Computed values

Formula & Space group & Method & Remark & Heat of formation [eV atom⁻¹] \\
\hline
TaNbCuNi & No. 99 & rSCAN & - & -0.03 \\
TaMoCoPt & No. 47 & DFT (LDA) & - & -0.34 \\
ScSe & F-43m & SevenNet-0 (machine-learned potential) & - & -1.22 \\
Cr8Al3C & No. 89 & DFT (LDA) & doubtful: it includes the strain energy of another functional's geometry & 0.31 \\